- HfN (Fm-3m, cubic), V_Hf–I complex, I neighboring 6 N and 12 Hf, vacancy creation included, reference states: I2(g) for added I, elemental hafnium for removed Hf: DFT (r2SCAN) (remark: not checked against measurements) E_sol (no ZPE) 8.54 eV, heat of solution with zero-point correction 8.56 eV
- B3 AlAs, vanadium-on-aluminum substitution, lowest formation energy configuration for each q: hybrid DFT (HSE06) (remark: not checked against measurements) relaxation volume in charge state 0 2.5 Å3, slope of the defect formation energy versus biaxial strain in the (001) plane (tensile positive) for charge state 0 -12 meV/%, strain derivative of the defect formation energy under uniaxial tension along [110], charge state 0 -6 meV/%
- wurtzite GaN, phosphorus-beryllium pair (P_N–Be_Ga), charge +1, atom: Be with 3 N at 1.68 to 1.73 Å and 1 P at 2.14 Å, part of the defect: DFT (r2SCAN) Be Bader charge q (ground state) 1.68 e
- C-type (bixbyite) In2O3(111) without adsorbates, surface In atom (bonded to 4 O, and to 2 F of the adsorbate; 1.2 Å below the adsorbate-free surface's top heavy atom) beside reacted F2 (split into 2 × F (on In)), surface coverage 0.56 nm⁻²: PBEsol ΔSCF on r²SCAN+rVV10 geometries (remark: its lab check passed, but had no case like this; its calibration, in a metal, may not carry over; other products may be lower) In 3d5/2 core-level binding energy (CLBE, from the surface's pre-adsorption vacuum level, aligned to one measured peak) 449.89 eV
- bare (001) surface of C54-TiSi2, C atom (bonded to H and 2 C, and to Si of the surface) of intact adsorbed RuCp2, surface coverage 0.64 nm⁻²: r²SCAN ΔSCF on r²SCAN+rVV10 geometries (remark: not checked against measurements; the thin slab distorts; the surface is metastable, as it has a lower form; partly dissociated, with a bond stretched by over 18%; a bond of the surface opens) vacuum-referenced C 1s binding-energy shift (work function of the adsorbate-free surface added) vs. C bonded to H, 2 C and Ru in gas-phase bis(cyclopentadienyl)ruthenium -2.14 eV, initial-state part of the C 1s shift (relative to C bonded to H, 2 C and Ru in gaseous RuCp2, after adding the adsorbate-free surface's work function) 0.12 eV, final-state (screening) part of the C 1s shift (relative to C bonded to H, 2 C and Ru in gaseous RuCp2, after adding the adsorbate-free surface's work function) -2.26 eV
- amorphous In-Ga oxide (In:Ga = 1:1), 12 O atoms (those within 4 Å of the defect) at an O vacancy holding one H (charge +1; as H on metal; the missing O was bonded to 3 In and 1 Ga; nearest metals In at 2.0 Å, In at 2.1 Å, Ga at 2.4 Å, In at 2.6 Å and In at 3.8 Å): DFT (r2SCAN) (remark: not checked against measurements; a learned potential made the glass; without the cell's charged background, about 0.2 eV higher per unit of positive charge) average initial-state O 1s core-level binding energy shift relative to the same atoms in the defect-free structure 0.14 eV
- cubic GaP, vacancy-magnesium pair (V_Ga–Mg_Ga), lowest formation energy configuration for each q: DFT (r2SCAN) (remark: the pair may not be bound; not checked against measurements) minimum principal component of the elastic dipole tensor, charge state -3, Fermi level at the valence band maximum (positive for expansion) -10.2 eV, elastic dipole P_mid (intermediate eigenvalue, positive for outward expansion of the crystal), charge -3, E_F = VBM -0.1 eV, elastic dipole tensor, max. principal value (q = -3, E_F at VBM, > 0 for expansion) 0.3 eV
- thermal ALD of Rh on Rh(100) from Rh(MeCp)(chd), then O2, then H2, doses: 10 Pa for 2 s then 100 Pa for 10 s then 100 Pa for 10 s, with 5 s purges, chd: 1,3-cyclohexadiene: a mean-field microkinetic model on optB88-vdW//rev-vdW-DF2 (worse than guessing on published processes) (remark: this model missed its lab check; the model has no sink for the precursor's carbon, so any that stays limits growth; saturation is unsure, as dense layers rebuild the surface; self-limited growth; the cycles swing, perhaps falsely, and their mean is taken) net Rh gain per ALD cycle at a substrate temperature of 200 °C 1.9 atoms/nm²
- ZrO2:Nd (Pca2₁, 6.25% cation-site substitution, 1.56% of O sites vacant for charge balance), (111) film, +2% biaxial strain, one Zr30Nd2O63 SQS, lowest-barrier unconstrained switching path found, 32 f.u.: HSE06 on r²SCAN+rVV10 geometries (remark: not checked against measurements; the saddle is unconfirmed; its saddle is one of uniform reversal) ferroelectric switching barrier 22.7 meV per formula unit
- the reactant complex of the gas-phase abstraction Ru(cod)(CO)3 + H → Ru(cyclo[CH2CH2CHCHCH2CHCHCH])(CO)3 + H2, doublet; cod: 1,5-cyclooctadiene: ωB97X-D3(BJ) distance between the C and H atoms whose bond is broken in the reaction 1.10 angstrom, C-H Mayer bond order (bond broken by the reaction) 0.94, internuclear distance R(H–H) of the bond created by the reaction 2.45 angstrom, H–H Mayer bond order (bond formed in the reaction) 0.00
- 2H-MoS2 (P63/mmc) with I on 6.25% of the S sites (2.3×10²¹ cm⁻³), bulk layered crystal, periodic array of neutral dopants, at the undoped r2SCAN+rVV10 lattice, no spin-orbit coupling: HSE06 on r²SCAN+rVV10 geometries (remark: this method missed its lab check) computed shift in band-gap energy when the undoped host is given as many electrons, balanced by a uniform positive background charge -0.022 eV, optical mass of the pristine host at the same free-electron density with compensating jellium 0.768 m0, unscreened plasma energy ħω_p of the undoped host at the same electron density in jellium 2.03 eV
- amorphous 1:1:2 indium-gallium-zinc oxide, O atom (bonded to 2 In, 1 Ga and 1 Zn; 2.71 Å from the defect) at an O vacancy with one H 3.4 Å away (charge -1; as H on metal; the missing O was bonded to 1 Ga and 3 Zn; the metals nearest to the vacant site are Zn at 1.5 Å, Ga at 1.6 Å, Zn at 2.8 Å, Zn at 3.3 Å and Zn at 3.4 Å): DFT (r2SCAN) (remark: such values missed their lab check; a learned potential made the glass; metals trap two of the electrons, and in HSE06 such forms are almost never as stable as charge +1; the sign means little, as η is near 1) ¹⁷O quadrupole coupling constant (C_Q) 3.01 MHz, asymmetry parameter η of the electric field gradient tensor 0.96
- GeO2 on Ge(001), O atom (bonded to 1 H at 1.00 Å and 2 Ge at 1.85 to 1.93 Å; bonded to the added H; 1.7 Å into the amorphous GeO2 from the interface) at interstitial H (charge +1; 1.7 Å into the amorphous GeO2 from the interface) in a stack: r²SCAN ΔSCF on HSE06 geometries (remark: atoms' shifts narrowly missed their lab check; one small model of the interface) O 1s core-level shift with respect to the mean binding energy in the interior of a-GeO2 without the defect 1.95 eV
- adsorbate-free monoclinic HfO2(-111), reaction ZrCp(NMe2)3 → Zr(C5H5)(NMe2)2* + NMe2* (dissociative adsorption), 1.31 nm² slab cell: rev-vdW-DF2//r²SCAN+rVV10 (remark: not checked against measurements) ΔE_rxn from the separated reactants to the product -2.78 eV
- Si-centred dangling bond with C₃ back-bonds near the nitrogen-incorporated SiO2/4H-SiC polar-face interfaces, 0.7 Å into the 4H-SiC from interface 1, the Si face, (0001), of 4H-SiC against nitrided SiO2, total charge 0, reaction: Si-H + HF → Si-F + H2: r²SCAN + harmonic transition-state theory (remark: one path at one site in one model; the products have a lower arrangement; only H's modes are counted; no tunnelling; not checked against measurements) deuterium kinetic isotope effect (k_H/k_D) for the backward reaction at 125 °C 1.8, deuterium kinetic isotope effect (k_H/k_D) for the backward reaction at 400 °C 1.9
- YAl3N4 (Cm, monoclinic), barium-on-aluminum substitution, ordered alloy, Wyckoff position 2a, neighbors: 4 N, mean distance 1.96 Å, optimal growth conditions for incorporation on this site, element-referenced chemical potentials Ba: -0.48 eV, Al: -2.23 eV: r²SCAN with HSE06 band edges + a polaron self-interaction correction (remark: the host itself is unstable; the chemical potentials are unsure; not converged with the cell's size; not checked against measurements) E_form at the VBM (q = 0) 2.33 eV
- indium gallium oxide (amorphous, 1 In per 2 Ga), H atom (neighbours Ga at 1.69 Å (which has 4 O), In at 1.91 Å (5 O); nearest O at 2.41 and 2.56 Å) at interstitial H (charge -1; as H on metal; nearest metals Ga at 1.7 Å, In at 1.9 Å, Ga at 3.1 Å, Ga at 3.2 Å and In at 3.2 Å): LAK on r²SCAN geometries (remark: such values missed their lab check, which had only other elements; a learned potential made the glass; usually not the lowest form at this charge; includes a lasting rearrangement of the glass) nuclear quadrupole coupling constant C_Q of ²H 0.081 MHz, asymmetry parameter η of the electric field gradient tensor 0.14
- reaction Ru(EtCp)2* → Ru(EtCp)* + (EtCp)* on Ru(10-15) precovered with 11.8 H per nm², simulation cell of 1.69 nm² in the surface plane: RPBE//rev-vdW-DF2 E_a,app (from the gas-phase reactant) 2.06 eV, transition-state destabilization relative to the clean surface, both energies referenced to the gas (positive = less stable) 1.77 eV
- amorphous In-Zn oxide (In:Zn = 1:5), O atom (of a hydroxyl; neighbours Zn at 2.03 Å (which has 4 O), In at 2.24 Å (6 O), In at 2.26 Å (5 O); H at 1.011 Å; 1.01 Å from the defect) at interstitial H (charge +1; as a hydroxyl; nearest metals Zn at 2.3 Å, Zn at 2.4 Å, In at 2.5 Å, In at 2.7 Å and Zn at 2.9 Å), 1 eV broadening, energy scale calibrated to ZnO's measured peak: r²SCAN with half a core hole (remark: not checked against measurements; a learned potential made the glass) O K-edge XAS peak cross-section (1st of 2 peaks) 0.63 Mb, cross section at the 2nd of 2 maxima in the O K-edge NEXAFS 1.57 Mb
- (101) face of α-cristobalite SiO2, hydroxylated with 4.9 single silanols per nm², then loaded with 4.9 HCl per nm², one impact of a neutral 25 eV Ar atom, normal incidence aimed 1.69 Å from H and 1.79 Å from O, the first 0.7 Å above the top and the second at the top, slab at 0 K, host's highest atom as depth zero with negative values above it: r²SCAN molecular dynamics (remark: one trajectory, not a mean) distance between the projectile and the closest atom at time 1.2 fs 3.70 angstrom, distance between the projectile and the closest atom at time 7.1 fs 3.28 angstrom, distance between the projectile and the closest atom at time 13 fs 2.96 angstrom, distance between the projectile and the closest atom at time 18.9 fs 2.75 angstrom, distance between the projectile and the closest atom at time 24.9 fs 2.32 angstrom, distance between the projectile and the closest atom at time 30.9 fs 2.04 angstrom
- C on O's site with added H near the interface of amorphous Al2O3 on amorphous InGaZn4O7, 0.3 Å into the amorphous Al2O3 from interface 1: hybrid DFT (HSE06) (remark: one site in one model) total spin magnetic moment (q = 0) 1 Bohr magnetons, largest atomic Hirshfeld spin population, on C, charge state 0 0.51 Bohr magnetons
- VSi2 (P6222), interstitial O, most stable site, O taken from O2 gas: RPBE on rescaled r²SCAN geometries (remark: not checked against measurements) E_sol (no ZPE) 0.57 eV, solution energy including r2SCAN zero-point energy 0.63 eV
- Sb2Te3 (R-3m, rhombohedral), tetradymite structure, tensile loading in the [0001] direction, all other stress components relaxed to zero: r²SCAN+rVV10 (remark: not checked against measurements) engineering tensile strain at peak stress 8.8 %
- (Ba, Nb) co-doped monoclinic ZrO2 (P21/c) with 6.25% Ba and 12.5% Nb on the cation sites, fully relaxed Zr26Nb4Ba2O64 supercell, one special quasi-random structure: r²SCAN+rVV10 ECN(Nb) 6.2, mean bond length around Nb 2.030 angstrom, ECN(Zr) 6.6, mean bond length around Zr 2.142 angstrom, ECN(Ba) 6.8, mean bond length around Ba 2.499 angstrom